When tetragonal ScAgF4 (P4/mmm) is calculated with rev-vdW-DF2, the atomic volume is 12.9 Å^3/atom.

When cubic MgTaCu2 (Fm-3m) is calculated with r²SCAN, the atomic volume is 14.6 Å^3/atom.

We ran GGA-PBEsol on hexagonal Ba2Mg2As2O (P6_3/mmc) (remark: without LO-TO splitting) and found that its top zone-centre optical mode is 563 cm^-1.

We ran PET-OMat-S (machine-learned potential) on orthorhombic ordered Sc0.5In0.25Ga0.25N (Amm2) (under uniaxial strain of -1.2% in the [100] direction) and found that its atomic volume is 14.2 Å^3/atom.

When Hf3Sn (Pm-3n) (on the lattice of Nb3Sn) is calculated with r²SCAN, the lowest zone-center optical phonon frequency (negative if imaginary) is 96.49 cm^-1.

When tetragonal Hf3Te2 (I4/mmm) is calculated with r2SCAN+D3(BJ), the atomic volume is 24.7 Å^3/atom.

We ran r2SCAN+rVV10 on hexagonal BaNiGa (P-6m2) and found that its density of states within about 0.2 eV of the Fermi energy is 0.985 states/eV per atom and its avg. Fermi velocity vF is 3.426 10⁵ m/s.

When rhombohedral Al6Si5 (R-3c) is calculated with GGA-PBEsol (remark: without LO-TO splitting), the top zone-centre optical mode is 433 cm^-1.

We ran AM05 on Cs3TeO4H (P-43m) and found that its atomic volume is 27.6 Å^3/atom.

When rhombohedral barium hexafluoronickelate(IV) (R-3) is calculated with r²SCAN, the average electron effective mass is 2.85 m0.

When MgCdZn4S6 (P3m1) is calculated with PET-OMAD-S (machine-learned potential), the lowest zone-center optical phonon frequency (negative if imaginary) is 31.35 cm^-1, the mean phonon thermal conductivity κph at a temperature of 300 K is 10.14 W/m-K, the κL perpendicular to c at 300 K is 11.62 W/m-K, the κL along the c axis at 300 K is 7.193 W/m-K and the lattice thermal conductivity (κxx + κyy + κzz)/3 at 300 K with one isotope per element is 10.64 W/m-K.

We ran MACE-MPA-0+D3(BJ) (machine-learned potential) on RbCdIrBr4Cl2 (C2) and found that its formation energy from the elements is -1.10 eV per atom.

We ran r²SCAN on trigonal ZrMoCN (P31m) and found that its density of states within about 0.4 eV of the Fermi energy is 0.439 states/eV per atom.

When TlBiSe2 (R3m) is calculated with HSE, the computed minimum direct energy gap is 0.848 eV.

When monoclinic ordered CdS0.25Se0.25Te0.5 (Cm) is calculated with r2SCAN+D3(BJ)-ATM, the computed minimum direct energy gap is 0.574 eV.

We ran HSE on rhombohedral ordered Zn0.5Mg0.5 (R-3m) (remark: doubtful) and found that its avg. Fermi velocity vF is 10.22 10⁵ m/s.